orthorhombic Cd2PbS3 (#44) (ε_[001] = +4.5%, uniaxial) was studied in HSE06 hybrid DFT, where its theoretical minimum direct band gap equals 2.651 eV. Within TM, tetragonal PbSeSnTe (#129) (remark: doubtful: it includes the strain energy of another functional's geometry) is found to have an E_form of -0.42 eV/atom. Within DFT (PBEsol), InGa6N7 (R3m) (remark: doubtful) is found to have a static dielectric constant κ of 11.5. Within MACE-MPA-0 (machine-learned potential), orthorhombic Mo3Nb4Ni (#47) is found to have an E_form of -0.10 eV/atom. Within r2SCAN meta-GGA, NbIr5 (Cmmm) is found to have a lowest zone-center optical phonon frequency (negative if imaginary) of 115.9 1/cm. orthorhombic HfGe2 (hafnium digermanide) (#63) (-4.5% biaxial strain in (010), no Poisson relaxation) was studied in DFT (PBEsol) (remark: without LO-TO splitting), where its highest phonon wavenumber at q = 0 (without LO–TO splitting) equals 295 1/cm. Within HISS, monoclinic Bi2S3SbSc6 (#12) is found to have a volume of 21.5 Å^3/atom. tetragonal MoRh2W (#123) was studied in SOGGA, where its lowest zone-center optical phonon frequency (negative if imaginary) equals 130.7 1/cm. Within MACE-MPA-0 (machine-learned potential), CaCo2SiSb (I4mm) (+2.4% biaxial strain in the (001) plane, other dimensions held) is found to have a ΔE vs. the undeformed cell of 11.04 meV per atom and an average in-plane stress (tensile positive) of 4.115 GPa. K2SCl4IBr (I4) was studied in r2SCAN meta-GGA, where its E_form equals -1.07 eV/atom. rhombohedral S4SeZn5 (#160) was studied in revPBE0, where its theoretical band gap equals 3.37 eV. Within DFT (PBEsol), orthorhombic Mo2NbSi6 (#21) (remark: without LO-TO splitting) is found to have a highest phonon wavenumber at q = 0 (without LO–TO splitting) of 424 1/cm.